First-principles data

compound & symmetry & theory & theoretical least direct gap [eV] \\
\hline
triclinic C$_{16}$H$_{11}$MnN$_{4}$O$_{3}$ & #2 & r2SCAN+rVV10 & 2.59 \\